Calculated properties

When RuAl5 [I4/mcm] is calculated with DFT-HSE06, the elastic stiffness coefficient c33 is 278.6 GPa, the elastic stiffness coefficient c44 is 18.96 GPa and the Poisson's ratio (Hill) is 0.361.
We ran DFT-PBEsol on YNi4Ga2Al [R-3m] and found that its elastic stiffness coefficient c33 is 154.9 GPa, its elastic stiffness coefficient c44 is 55.31 GPa, its Poisson's ratio (Hill) is 0.313, its longitudinal acoustic velocity (polycrystalline average) is 5.292 km/s, its transverse acoustic velocity vT in polycrystalline form is 2.761 km/s and its Debye temperature from elastic constants is 381.8 K.